r2SCAN+rVV10 run on CoMn₂S₃O₃ in Cm finished: density = 4.295 g/cm^3, ⟨dNN⟩ = 2.029 Å, a-axis length = 13.41 Å, unit cell dimension b = 3.031 Å, c lattice constant = 6.159 Å, ∠(a, c) of the conventional cell = 104.8 deg
DFT (r2SCAN) run on Bi₂Ca₄AsPO₁₂ in Cm finished: density = 5.024 g/cm^3, ⟨dNN⟩ = 1.928 Å, a-axis length = 11.86 Å, unit cell dimension b = 8.839 Å, c lattice constant = 5.523 Å, ∠(a, c) of the conventional cell = 90.36 deg
rev-vdW-DF2 run on Zn2SbPI2 in Pm finished: density = 4.839 g/cm^3, ⟨dNN⟩ = 2.556 Å, mean bond length at the Sb site for 4-fold coordination = 2.596 Å, mean bond length at the P site for 4-fold coordination = 2.514 Å
hybrid DFT (HSE06) run on Al₂ZnSiAs₄ in I4̄2m finished: density = 4.160 g/cm^3, ⟨dNN⟩ = 2.401 Å, a-axis length = 5.661 Å, c lattice constant = 11.14 Å, mean bond length at the Al site for 4-fold coordination = 2.455 Å
r2SCAN+rVV10 run on ordered Mo₀.₅W₀.₅Se₃ in Amm2 finished: density = 6.422 g/cm^3, ⟨dNN⟩ = 2.385 Å, a-axis length = 4.896 Å, unit cell dimension b = 4.807 Å, c lattice constant = 16.56 Å, mean bond length at the Mo site for 5-fold coordination = 2.468 Å
DFT (r2SCAN) run on Au₆CsFrSe₄ in C2/m finished: density = 8.042 g/cm^3, ⟨dNN⟩ = 2.680 Å, a-axis length = 15.43 Å, unit cell dimension b = 6.439 Å, c lattice constant = 10.67 Å, ∠(a, c) of the conventional cell = 133.7 deg
DFT (r2SCAN) run on SnCd₄Se₂Te₃ in C2 finished: density = 6.880 g/cm^3, ⟨dNN⟩ = 2.939 Å, mean bond length at the Cd site for 6-fold coordination = 2.990 Å
DFT (PBEsol) run on Al₄CrMn₃B₄ in Cm finished: density = 4.649 g/cm^3, ⟨dNN⟩ = 2.053 Å, a-axis length = 5.610 Å, unit cell dimension b = 5.622 Å, c lattice constant = 8.458 Å, ∠(a, c) of the conventional cell = 99.76 deg
DFT (r2SCAN) run on Ga₂AlCuIr₄ in Amm2 finished: density = 15.41 g/cm^3, ⟨dNN⟩ = 2.569 Å, a-axis length = 5.997 Å, unit cell dimension b = 5.992 Å, c lattice constant = 11.98 Å, mean bond length at the Ga site for 8-fold coordination = 2.594 Å
DFT (r2SCAN) run on Zr₆CN₃ in C2 finished: density = 6.683 g/cm^3, ⟨dNN⟩ = 2.260 Å, a-axis length = 5.629 Å, unit cell dimension b = 9.938 Å, c lattice constant = 5.628 Å, ∠(a, c) of the conventional cell = 108.3 deg
DFT (r2SCAN) run on InLu₃S₂O₄ in P1 finished: density = 7.463 g/cm^3, ⟨dNN⟩ = 2.211 Å, a-axis length = 6.536 Å, unit cell dimension b = 6.834 Å, c lattice constant = 7.683 Å, mean bond length at the O site for 4-fold coordination = 2.293 Å
hybrid DFT (HSE06) run on AlAgTeSe in I2₁2₁2₁ finished: density = 5.139 g/cm^3, ⟨dNN⟩ = 2.541 Å, a-axis length = 5.803 Å, unit cell dimension b = 5.849 Å, c lattice constant = 13.00 Å, mean bond length at the Se site for 4-fold coordination = 2.553 Å
DFT (PBEsol) run on Hg₄Cd₃MgSe₈ in C2 finished: density = 7.303 g/cm^3, ⟨dNN⟩ = 2.539 Å, a-axis length = 26.13 Å, unit cell dimension b = 4.433 Å, c lattice constant = 7.078 Å, ∠(a, c) of the conventional cell = 95.08 deg
rev-vdW-DF2 run on Bi₈SeS₅Te₆ in Pm finished: density = 7.305 g/cm^3, ⟨dNN⟩ = 2.974 Å, a-axis length = 7.322 Å, unit cell dimension b = 4.227 Å, c lattice constant = 19.81 Å, ∠(a, c) of the conventional cell = 97.13 deg
DFT (r2SCAN) run on In₈N₂As₄BiSb in Cm finished: density = 6.106 g/cm^3, ⟨dNN⟩ = 2.501 Å, a-axis length = 29.23 Å, unit cell dimension b = 4.185 Å, c lattice constant = 7.235 Å, ∠(a, c) of the conventional cell = 104.3 deg
DFT (r2SCAN) run on Cd₄O₂SeS in I4̄ finished: density = 5.832 g/cm^3, ⟨dNN⟩ = 2.313 Å, a-axis length = 5.561 Å, c lattice constant = 10.91 Å, mean bond length at the S site for 4-fold coordination = 2.559 Å, mean bond length at the Se site for 4-fold coordination = 2.638 Å